Simulation summary

compound  space group  case  theory  result  measured
zircon-type LuVO4  I41/amd  W substituting for Lu, 25% W  AK13  calculated widest DOS gap near the Fermi level E<sub>F</sub> 1.387 eV; calculated HOMO-LUMO energy gap ΔE<sub>HL</sub> 0.000 eV  undoped LuVO4 (I41/amd): band gap 3.8 eV (single crystal)
InGaSSe  P2/m  Pb substituting for In, 1 in 8  HSE06  calculated widest DOS gap near the Fermi level E<sub>F</sub> 0.601 eV; calculated HOMO-LUMO energy gap ΔE<sub>HL</sub> 0.000 eV  -
rhombohedral Mo<sub>2</sub>V<sub>3</sub>(11-20) surface  No. 166  4.2-Å-thick slab  PBEsol  calculated band gap 0.00 eV  -
hexagonal Al<sub>3</sub>Ge<sub>2</sub>PtY<sub>3</sub>  No. 189  -  HSE06  calculated band gap 0.00 eV  -